{"compound": "rhombohedral O3 Pb1 Zr1", "space_group": "R3̄c", "method": "DFT-r2SCAN", "mean net atomic charge of Pb from Bader analysis [e]": 1.39, "mean net atomic charge of Zr from Bader analysis [e]": 2.67, "mean net atomic charge of O from Bader analysis [e]": -1.35}
{"compound": "orthorhombic Mn₂AmCmO₆", "space_group": "Pmn2₁", "method": "r²SCAN+U", "mean net atomic charge of Mn from Bader analysis [e]": 1.79, "mean net atomic charge of Am from Bader analysis [e]": 2.10, "average Bader charge of Cm [e]": 2.13, "mean net atomic charge of O from Bader analysis [e]": -1.30}
{"compound": "monoclinic Dy1 O6 Pu1 Sr2", "space_group": "P2₁/c", "method": "r²SCAN+U", "mean net atomic charge of Sr from Bader analysis [e]": 1.61, "mean net atomic charge of Dy from Bader analysis [e]": 2.17, "mean net atomic charge of Pu from Bader analysis [e]": 2.57, "mean net atomic charge of O from Bader analysis [e]": -1.33}
{"compound": "monoclinic Al2 Ca3 Ni4", "space_group": "C2/m", "method": "DFT-r2SCAN", "mean net atomic charge of Ca from Bader analysis [e]": 1.32, "mean net atomic charge of Ni from Bader analysis [e]": -1.54, "mean net atomic charge of Al from Bader analysis [e]": 1.09}
{"compound": "tetragonal Cs2 H3 Rb1", "space_group": "I4/mmm", "method": "r²SCAN+rVV10", "mean net atomic charge of Cs from Bader analysis [e]": 0.75, "mean net atomic charge of Rb from Bader analysis [e]": 0.78, "mean net atomic charge of H from Bader analysis [e]": -0.76}
{"compound": "monoclinic F10 Hg4 Ni1", "space_group": "C2/m", "method": "r²SCAN+U", "mean net atomic charge of Hg from Bader analysis [e]": 1.37, "mean net atomic charge of Ni from Bader analysis [e]": 1.53, "mean net atomic charge of F from Bader analysis [e]": -0.70}
{"compound": "monoclinic Ca1 Ni2 O6 Pa1", "space_group": "P2₁", "method": "r²SCAN+U", "mean net atomic charge of Ca from Bader analysis [e]": 1.59, "mean net atomic charge of Ni from Bader analysis [e]": 1.33, "mean net atomic charge of Pa from Bader analysis [e]": 2.98, "mean net atomic charge of O from Bader analysis [e]": -1.20}
{"compound": "orthorhombic Al1 Cu5 Si2", "space_group": "Pbam", "method": "DFT-r2SCAN", "mean net atomic charge of Cu from Bader analysis [e]": -0.17, "mean net atomic charge of Al from Bader analysis [e]": 1.82, "mean net atomic charge of Si from Bader analysis [e]": -0.48}
{"compound": "triclinic C₄H₂Cl₂O₃", "space_group": "P1̄", "method": "r²SCAN+rVV10", "mean net atomic charge of C from Bader analysis [e]": 0.77, "mean net atomic charge of H from Bader analysis [e]": 0.39, "mean net atomic charge of O from Bader analysis [e]": -1.17, "mean net atomic charge of Cl from Bader analysis [e]": -0.16}
{"compound": "monoclinic Ca1 Se2", "space_group": "C2/c", "method": "r²SCAN+rVV10", "mean net atomic charge of Ca from Bader analysis [e]": 1.51, "mean net atomic charge of Se from Bader analysis [e]": -0.75}
{"compound": "monoclinic Ge1 Hf4 Sb7", "space_group": "Pm", "method": "DFT-r2SCAN", "mean net atomic charge of Hf from Bader analysis [e]": 1.50, "mean net atomic charge of Ge from Bader analysis [e]": -0.60, "mean net atomic charge of Sb from Bader analysis [e]": -0.77}
{"compound": "tetragonal Ca2 Mg1 Pd2", "space_group": "P4/mbm", "method": "DFT-r2SCAN", "mean net atomic charge of Ca from Bader analysis [e]": 1.33, "mean net atomic charge of Mg from Bader analysis [e]": 1.02, "mean net atomic charge of Pd from Bader analysis [e]": -1.84}
{"compound": "triclinic C₁₃H₁₃F₃N₂O₄S", "space_group": "P1̄", "method": "r²SCAN+rVV10", "mean net atomic charge of C from Bader analysis [e]": 0.40, "mean net atomic charge of H from Bader analysis [e]": 0.10, "mean net atomic charge of O from Bader analysis [e]": -1.34, "mean net atomic charge of N from Bader analysis [e]": -1.31, "mean net atomic charge of S from Bader analysis [e]": 3.52, "mean net atomic charge of F from Bader analysis [e]": -0.68}
{"compound": "orthorhombic Bi2 Ca1 In2", "space_group": "Cmcm", "method": "r²SCAN+rVV10", "mean net atomic charge of Ca from Bader analysis [e]": 1.36, "mean net atomic charge of In from Bader analysis [e]": 0.02, "mean net atomic charge of Bi from Bader analysis [e]": -0.70}
{"compound": "orthorhombic Al3 Sc2 Zn1", "space_group": "Fmmm", "method": "DFT-r2SCAN", "mean net atomic charge of Sc from Bader analysis [e]": 1.38, "mean net atomic charge of Zn from Bader analysis [e]": -1.55, "mean net atomic charge of Al from Bader analysis [e]": -0.40}
{"compound": "monoclinic Ca2 Sc1 Se4 Sr1", "space_group": "P2/m", "method": "r²SCAN+rVV10", "mean net atomic charge of Sr from Bader analysis [e]": 1.43, "mean net atomic charge of Ca from Bader analysis [e]": 1.46, "mean net atomic charge of Sc from Bader analysis [e]": 1.68, "mean net atomic charge of Se from Bader analysis [e]": -1.51}
{"compound": "monoclinic Mg2 O4 Ti1", "space_group": "C2", "method": "DFT-r2SCAN", "mean net atomic charge of Mg from Bader analysis [e]": 1.75, "mean net atomic charge of Ti from Bader analysis [e]": 2.34, "mean net atomic charge of O from Bader analysis [e]": -1.46}
{"compound": "tetragonal Mg₂CoH₅", "method": "DFT-r2SCAN", "mean net atomic charge of Mg from Bader analysis [e]": 1.67, "mean net atomic charge of Co from Bader analysis [e]": -0.43, "mean net atomic charge of H from Bader analysis [e]": -0.58}
{"compound": "orthorhombic Ca3 Ga2 Sb4", "space_group": "Pnnm", "method": "r²SCAN+rVV10", "mean net atomic charge of Ca from Bader analysis [e]": 1.41, "mean net atomic charge of Ga from Bader analysis [e]": 0.32, "mean net atomic charge of Sb from Bader analysis [e]": -1.22}
{"compound": "hexagonal Ge2 Mn6 Sn4 Y1", "space_group": "P6/mmm", "method": "DFT-r2SCAN", "mean net atomic charge of Y from Bader analysis [e]": 1.64, "mean net atomic charge of Mn from Bader analysis [e]": 0.29, "mean net atomic charge of Sn from Bader analysis [e]": -0.34, "mean net atomic charge of Ge from Bader analysis [e]": -1.00}
{"compound": "Pd5Cu5Ag2", "space_group": "P-1", "method": "DFT-r2SCAN", "mean net atomic charge of Pd from Bader analysis [e]": -0.23, "mean net atomic charge of Cu from Bader analysis [e]": 0.21, "mean net atomic charge of Ag from Bader analysis [e]": 0.04}
{"compound": "orthorhombic Ba1 La1 Ni1 S3", "space_group": "Cmcm", "method": "r²SCAN+rVV10", "mean net atomic charge of Ba from Bader analysis [e]": 1.47, "mean net atomic charge of La from Bader analysis [e]": 1.85, "mean net atomic charge of Ni from Bader analysis [e]": 0.43, "mean net atomic charge of S from Bader analysis [e]": -1.25}
{"compound": "monoclinic C₁₀H₁₀O₆", "space_group": "C2/c", "method": "r²SCAN+rVV10", "mean net atomic charge of C from Bader analysis [e]": 0.52, "mean net atomic charge of H from Bader analysis [e]": 0.20, "mean net atomic charge of O from Bader analysis [e]": -1.20}
{"compound": "tetragonal Ba1 Cu4 O4", "space_group": "P4/nbm", "method": "r²SCAN+U", "mean net atomic charge of Ba from Bader analysis [e]": 1.64, "mean net atomic charge of Cu from Bader analysis [e]": 0.72, "mean net atomic charge of O from Bader analysis [e]": -1.13}
{"compound": "tetragonal Ti3 Zn5", "space_group": "I4/mmm", "method": "DFT-r2SCAN", "mean net atomic charge of Ti from Bader analysis [e]": 1.09, "mean net atomic charge of Zn from Bader analysis [e]": -0.65}
{"compound": "monoclinic Pt1 Se2 Te2", "space_group": "C2/m", "method": "r²SCAN+rVV10", "mean net atomic charge of Pt from Bader analysis [e]": -0.25, "mean net atomic charge of Te from Bader analysis [e]": 0.46, "mean net atomic charge of Se from Bader analysis [e]": -0.34}
{"compound": "Ba2PdAg2", "space_group": "C2/m", "method": "DFT-r2SCAN", "mean net atomic charge of Ba from Bader analysis [e]": 1.22, "mean net atomic charge of Pd from Bader analysis [e]": -0.97, "mean net atomic charge of Ag from Bader analysis [e]": -0.74}
{"compound": "tetragonal Ir5 Sc2 Si2 Zn1", "space_group": "P4/mbm", "method": "DFT-r2SCAN", "mean net atomic charge of Sc from Bader analysis [e]": 1.72, "mean net atomic charge of Ir from Bader analysis [e]": -1.35, "mean net atomic charge of Zn from Bader analysis [e]": 0.47, "mean net atomic charge of Si from Bader analysis [e]": 1.42}
{"compound": "monoclinic Ce1 Cs2 Pb1 Se4", "space_group": "P2/m", "method": "r²SCAN+rVV10", "mean net atomic charge of Cs from Bader analysis [e]": 0.77, "mean net atomic charge of Pb from Bader analysis [e]": 0.96, "mean net atomic charge of Ce from Bader analysis [e]": 1.86, "mean net atomic charge of Se from Bader analysis [e]": -1.09}
{"compound": "Cr3C2", "space_group": "R-3c", "method": "DFT-r2SCAN", "mean net atomic charge of Cr from Bader analysis [e]": 1.07, "mean net atomic charge of C from Bader analysis [e]": -1.61}
{"compound": "trigonal Ag1 H6 Ir1 Rb2", "space_group": "P3̄m1", "method": "DFT-r2SCAN", "mean net atomic charge of Rb from Bader analysis [e]": 0.82, "mean net atomic charge of Ir from Bader analysis [e]": 0.10, "mean net atomic charge of Ag from Bader analysis [e]": 0.22, "mean net atomic charge of H from Bader analysis [e]": -0.33}
{"compound": "triclinic Cu1 In2 O8 Pu1", "space_group": "P1̄", "method": "r²SCAN+U", "mean net atomic charge of Cu from Bader analysis [e]": 1.33, "mean net atomic charge of In from Bader analysis [e]": 2.02, "mean net atomic charge of Pu from Bader analysis [e]": 2.81, "mean net atomic charge of O from Bader analysis [e]": -1.02}